{"compound": "β-Si3N4(0001) with 6.0 NH2 and 6.0 NH per nm², after adsorbing 1.3 HF per nm²", "system": "reaction HF(g) → HF(surface, split or whole), 1.50 nm² cell", "method": "HSE06//r²SCAN+rVV10", "remark": "not checked against measurements", "cumulative average reaction energy up to this coverage, starting from zero [eV]": -1.25, "ΔE_r averaged over the coverage interval starting at 0.7 nm⁻² and ending at this coverage [eV]": -1.34}